monoclinic ZrO$_2$ in P2$_1$/c, Sr-on-Zr substitution (Sr$_\text{Zr}$), charge -1, spin 1/2, about C1 symmetry, nucleus: Zr with 7 O at 2.03 to 2.32 Å, 3.92 Å from the atom with the most spin; PBEsol on HSE06 geometries (remark: this charge is never the stable one; the sign means little, as η is near 1); quadrupolar coupling constant of ⁹¹Zr: -21.5 MHz